Simulation summary

r²SCAN predicts that FeIr3Al4 (space group I4/mmm) has a mean Fe Bader volume of 14.9 Å³, a mean Ir Bader volume of 23.8 Å³ and a mean Al Bader volume of 4.3 Å³.
r²SCAN gives Sr4Sn2N (space group I41/amd) a mean Sr Bader volume of 21.1 Å³, a mean Sn Bader volume of 50.5 Å³ and a mean N Bader volume of 20.7 Å³.
r²SCAN predicts that NbV2C (space group Cmcm) has a mean Nb Bader volume of 15.1 Å³, a mean V Bader volume of 10.6 Å³ and a mean C Bader volume of 11.0 Å³.
r2SCAN+rVV10 gives C10H20I2N2O2Si2 (space group P21/c) a mean N Bader volume of 11.0 Å³, a mean H Bader volume of 6.7 Å³, a mean Si Bader volume of 4.8 Å³, a mean C Bader volume of 10.5 Å³, a mean O Bader volume of 16.2 Å³ and a mean I Bader volume of 51.1 Å³.
r²SCAN gives Gd(IO3)3 (gadolinium(III) iodate) (space group P21/c) a mean Gd Bader volume of 14.1 Å³, a mean I Bader volume of 17.6 Å³ and a mean O Bader volume of 15.2 Å³.
r²SCAN gives Ca2Ni3IrAs4 (space group P-4m2) a mean Ca Bader volume of 12.9 Å³, a mean Ni Bader volume of 13.5 Å³, a mean Ir Bader volume of 21.6 Å³ and a mean As Bader volume of 19.4 Å³.
r2SCAN+rVV10 gives Na2CeAcSe4 (space group P2/m) a mean Na Bader volume of 10.0 Å³, a mean Ce Bader volume of 21.5 Å³, a mean Ac Bader volume of 25.3 Å³ and a mean Se Bader volume of 40.7 Å³.
r2SCAN+rVV10 predicts that K2Cu2ThSe4 (space group C2/m) has a mean K Bader volume of 21.3 Å³, a mean Cu Bader volume of 14.6 Å³, a mean Th Bader volume of 21.3 Å³ and a mean Se Bader volume of 33.6 Å³.